Calculated properties

Q: What does r2SCAN give for rhombohedral Ga6AlP3As4 (space group R3m) (+3% uniaxial strain along [11-20])?
A: The hole effective mass mh* harmonically averaged over directions is 0.194 m0.

Q: What does PBEsol give for tetragonal SrHfN2 (space group P4/nmm) (at 20 GPa)?
A: The hole effective mass mh* harmonically averaged over directions is 0.442 m0.